Calculated properties

adsorbed Ru(PF₃) on the mixed Ru/Si-terminated (110) surface of CsCl-type RuSi with a precoverage of 14.4 Si atoms per nm², 0.97 nm² cell | rev-vdW-DF2 (remark: this method missed its lab check on clean surfaces; an adsorbed state may be short-lived) | formation energy (reference phases: Ru(s), HF(g), PH₃(g), H₂(g)) -3.56 eV | weakening of adsorption relative to the clean surface (positive if weaker) -2.35 eV
3C-SiC (space group F-43m), Au on Si's site, 3C polytype, charge -2, spin 1/2, about Cs symmetry, nucleus: Si with 4 C at 1.82 to 1.90 Å, 1.82 Å from the atom with the most spin | HSE06 | local spin population from Voronoi analysis 0.001 electrons | local s-channel spin population (PAW-sphere projection) -0.002 electrons | local p-channel spin population (PAW-sphere projection) -0.004 electrons | integrated d spin density inside the atomic PAW sphere 0.005 electrons
Ti₃SiC₂ (space group P6₃/mmc), Zn diffusion via vacancies, on Si's site, paired with a vacancy of Si | optB86b-vdW on r2SCAN geometries (remark: the same calculation in r2SCAN missed its lab check; diffusion in real samples may be far faster) | E_a for diffusion, equilibrium c_v, vs. bulk Si 3.13 eV
(211) CaO surface (space group Fm-3m), 15.6 Å slab, with a stepped cut in a cell of 6.78 × 8.30 Å, for the O atom 1.00 Å below the outermost atom | r2SCAN | partial charge from Bader analysis -1.48 e | minimum O-Ca distance 2.104 Å
regular Ge-Ge bond with added H and OH near the interface of GeO2 on Ge(001), 1.1 Å into the Ge from interface 1 | HISS (remark: one site in one model; a lower structure may be missing; not checked against measurements) | passivation reaction energy (negative = exothermic) with H₂ and O₂ molecules as reservoirs, E_F at mid-gap of Ge -2.42 eV | passivation reaction energy (negative if exothermic) from H2O (Fermi level at mid-gap of Ge) 0.34 eV
amorphous Al₂O₃/amorphous SiO₂ heterostructure, O atom (bonded to 1 Si at 1.68 Å and 2 Al at 1.89 to 1.97 Å; 2.3 Å from the defect's centre; 0.6 Å into the amorphous SiO2 from the interface) at an O vacancy with added H (charge -1; 1.4 Å into the amorphous Al2O3 from the interface) in a stack | HSE06 ΔSCF (remark: atoms' shifts narrowly missed their lab check; one small model of the interface; includes a wider rearrangement of the stack; includes this model's interface dipole) | O 1s binding energy shift relative to the average inside the defect-free amorphous Al₂O₃ 0.61 eV
an O vacancy near the interface of orthorhombic HfO2(100) on amorphous SiO2, 5.7 Å into the amorphous SiO2 from interface 1, at a site bonded to 2 Si, Fermi level at the VBM of orthorhombic HfO2, against O2 molecules | HISS (remark: one site in one model; includes a wider rearrangement of the stack; not checked against measurements) | formation energy of the +2 charge state -0.34 eV | formation energy of the +1 charge state 3.35 eV
amorphous Ga-Zn oxide (Ga:Zn = 1:5), Zn atom (bonded to 4 O; 3.49 Å from the defect) at an O vacancy holding one H (charge -1; as H on metal; the missing O was bonded to 4 Zn; nearest metals Zn at 1.6 Å, Zn at 1.8 Å, Zn at 1.8 Å, Zn at 2.5 Å and Zn at 3.4 Å) | HSE06 on r2SCAN geometries (remark: such values missed their lab check; a learned potential made the glass; metals trap two of the electrons, and in HSE06 such forms are almost never as stable as charge +1) | zinc-67 quadrupolar coupling C_Q -16.0 MHz
pristine Ru(0001), band of the antisymmetric N-C stretch of CH3 bonded to N (mixed with the rock of CH3 bonded to N; the 3rd highest in wavenumber of 3 such; 2 modes per cell) at the reacting site after the step Ti(NMe2)4 → Ti(NMe2)3* + NMe2*, 1.0 nm² cell | rev-vdW-DF2 (remark: the product may have lower forms) | mean length of the bonds involved in the stretch 1.468 Å
the gas-phase dissociative ionization e⁻ + YCl3(PMe3) → YCl2(PMe3) + Cl⁺ + 2 e⁻ | ωB97M-V//ωB97X-D3(BJ) (remark: not checked against measurements) | 0 K thermochemical threshold energy 18.82 eV
rhombohedral LaAlO3 (space group R-3c), Mg on Al's site next to Sr on La's site, in its lowest form at each charge | r2SCAN (remark: rough, as the host's stress is far from linear; the pair may not be bound; not checked against measurements) | Ω_rel for q = -2 with E_F at the valence-band maximum 7.9 Å³ | relaxation volume at charge -2, Fermi level at the bottom of the conduction band 9.8 Å³ | sensitivity of the defect formation energy to biaxial tensile strain in the (001) plane, charge state -2, electron chemical potential at the VBM -140 meV/% | lowest slope of formation energy vs. tensile strain among defect orientations, uniaxial stress along [100], charge -2, Fermi level at the valence band maximum -40 meV/% | max ∂E_form/∂ε for [100] uniaxial stress, tension positive, maximum taken over orientations, charge state q = -2, ε_F = VBM -24 meV/%
MoSi₂ (space group I4/mmm), cleavage fracture along a (001) sheet of H_i defects, C11b structure, 2.44 H per nm² or 1 per 4 primitive cells of the plane, neutral cell, cut between atomic planes 1.33 Å apart, with Si outermost on both sides | r2SCAN+rVV10 on r2SCAN geometries (remark: not checked against measurements) | relaxed ΔW_sep per H atom (bulk-to-surface E_seg, negative if embrittling) -1.87 eV | relative change in relaxed work of separation with respect to the pure crystal -13.4 % | relaxed W_sep (total for the two surfaces) 4.74 J/m^2
monoclinic ZrO2 (space group P21/c), Cl on O's site next to Sr on Zr's site, charge +4, at a 3-fold site of O, C1 symmetry | HSE06 at r2SCAN's lattice | average Cl–O bond length over 2 bonds to the defect Cl 1.613 Å
CH₃CHOH on Mo(110) with 3.6 preadsorbed PF₃ per nm², 1.12 nm² cell | rev-vdW-DF2 | closest C(ads)–Mo(surf) contact 2.27 Å | closest H(ads)–Mo(surf) contact 2.08 Å | closest O(ads)–Mo(surf) contact 2.21 Å | max. C-H bond length (adsorbate) 1.16 Å | C–C bond length in the adsorbate 1.50 Å | carbon–oxygen bond length in the adsorbate 1.48 Å
Mn_6 on α-cristobalite SiO₂(101) with 4.9 F/nm², lowest form found, unreacted with the surface | HSE06+D3(BJ)//r2SCAN+rVV10 (remark: the same calculation in r2SCAN+rVV10 missed its lab check; rests on an intact structure that is metastable against reacting with the surface; its magnetic state differs between methods) | energy gain per atom on clustering of isolated adatoms (positive if clustering is favourable) 0.65 eV | per-atom atomization energy of the supported cluster, to free atoms and the bare surface 0.96 eV | dissociation energy into adsorbed 4-atom and 2-atom clusters 1.71 eV
Hf(N(CH3)2)4 on the bare (100) surface of TiC, coverage 0.82 per nm², intact | vdW-DF2 (remark: the same calculation in r2SCAN+rVV10 missed its lab check) | E_slab+ads − E_slab − E_ads,free -1.53 eV